PBEsol gives TaNb5Mo6 (space group Immm) (-3% biaxial strain parallel to (100)) a volume of 15.8 Å³ per atom.
GAM predicts that AuPd2CuSn2 (space group P3m1) (+0.5% uniaxial strain along [1-100]) has a density of states within about 0.2 eV of the Fermi level of 0.306 states/eV per atom, an energy relative to the unstrained cell of 0.017 meV/atom and a uniaxial stress, positive in tension of 0.306 GPa.
AM05 gives KNaMnH6 (space group P42/mmc) a hole mass (harmonic mean over directions) of 1.949 m_e and a largest spin moment on one atom of 2.999 μB.
r2SCAN gives Rh5Ge (space group C2/m) (remark: doubtful: it includes the strain energy of another functional's geometry) an energy of formation of -0.14 eV per atom.